First-principles data

Within HSE06, Bi4MnFe3O12 (P1) is found to have a largest atomic moment of 3.81 μB, a magnetisation of 0.04 T and a lead of parallel spins over the best other order of -100 meV per magnetic atom. Sc6AsS5 (#12) was studied in r2SCAN, where its formation energy equals -2.03 eV/atom. Within HSE06, CaLa2SnO6 (#148) is found to have a volume of 14.5 Å³/atom. Within r2SCAN, LiAl5S8 (#216) is found to have a volume of 17.9 Å³/atom.